Computed values

PBEsol+DMFT at 600 K with a fixed double counting, paramagnetic gives FeIr3 in Pm-3m (double counting: fixed, bands: pbesol, kelvin: 600) a paramagnet's gap by DMFT of 0.0 eV, a mass enhancement by DMFT of 1.53, an electronic heat capacity coefficient γ by DMFT, per formula unit of 16.4 mJ/(mol K²), a paramagnet's largest lasting local moment along one axis by DMFT of 1.05 μB and a largest instantaneous local moment along one axis by DMFT of 2.14 μB.

PBEsol+DMFT at 600 K with J = 0.2 eV and a fixed double counting, paramagnetic gives CoZnGa in Pmmm, no. 47 (j: 0.2, double counting: fixed, bands: pbesol, kelvin: 600) a paramagnet's gap by DMFT of 0.0 eV, a mass enhancement by DMFT of 1.29, an electronic heat capacity coefficient γ by DMFT, per formula unit of 3.8 mJ/(mol K²), a paramagnet's largest lasting local moment along one axis by DMFT of 0.08 μB and a largest instantaneous local moment along one axis by DMFT of 1.26 μB.

PBEsol+DMFT at 600 K with a fixed double counting, paramagnetic predicts that La2Mn3Cu9As7 in P-6, no. 174 has a paramagnet's gap by DMFT of 0.0 eV, a largest instantaneous local moment along one axis by DMFT of 3.91 μB and a paramagnet's largest lasting local moment along one axis by DMFT of 3.82 μB.

PBEsol+DMFT at 600 K with a fixed double counting, paramagnetic predicts that NbMn2NiAs2 in Pmc2_1, no. 26 has a paramagnet's gap by DMFT of 0.0 eV, a largest instantaneous local moment along one axis by DMFT of 3.65 μB and a lasting local moment by DMFT of 3.49 μB.

r2SCAN+DMFT at 600 K with a fixed double counting, paramagnetic predicts that MnFeAl in P4/nmm, no. 129 has a paramagnet's gap by DMFT of 0.0 eV, a largest instantaneous local moment along one axis by DMFT of 2.61 μB and a paramagnet's largest lasting local moment along one axis by DMFT of 1.64 μB.

PBEsol+DMFT at 600 K, paramagnetic gives RuTaO4 in Cmmm (double counting: following, bands: pbesol, kelvin: 600) a paramagnet's gap by DMFT of 0.0 eV, a paramagnet's largest lasting local moment along one axis by DMFT of 0.86 μB and a largest instantaneous local moment along one axis by DMFT of 1.38 μB.

r2SCAN+DMFT at 600 K with a fixed double counting, paramagnetic predicts that Ti4MnSb2 in I4/mcm, no. 140 has a paramagnet's gap by DMFT of 0.0 eV, a mass enhancement by DMFT of 1.29, an electronic heat capacity coefficient γ by DMFT, per formula unit of 24.2 mJ/(mol K²), a largest instantaneous local moment along one axis by DMFT of 2.03 μB and a paramagnet's largest lasting local moment along one axis by DMFT of 0.34 μB.

r2SCAN+DMFT at 600 K, paramagnetic gives Co3In2O8 in C2/m, no. 12 (double counting: following, bands: r2scan, kelvin: 600) a paramagnet's gap by DMFT of 0.0 eV, a paramagnet's largest lasting local moment along one axis by DMFT of 0.41 μB and a largest instantaneous local moment along one axis by DMFT of 1.228 μB.